Calculated properties

crystal	functional	result
surface step CCHOH* + O* → CCHO* + OH* on the (0001) face of ruthenium	harmonic transition-state theory on RPBE//rev-vdW-DF2	log10(kf/s⁻¹) at 200 °C, per site at unit coverages 6.0; log10(kf/s⁻¹) at 300 °C, per site at unit coverages 7.3; log10(kf/s⁻¹) at 400 °C, per site at unit coverages 8.3
the reaction Mo((CH3)3CN)2(N(CH3)2)2* → Mo((CH3)3CN)(N(CH3)2)2* + (CH3)3CN* on Mo(110)	harmonic transition-state theory on RPBE//rev-vdW-DF2	log10 of the forward rate coefficient in s⁻¹ at 200 °C 11.5; log10 of the forward rate coefficient in s⁻¹ at 300 °C 11.9; log10 of the forward rate coefficient in s⁻¹ at 400 °C 12.2; log10 of the site-normalized backward rate constant in s⁻¹ at unit coverages, 300 °C -10.0; log10 of the reactive sticking probability at 300 °C -7.7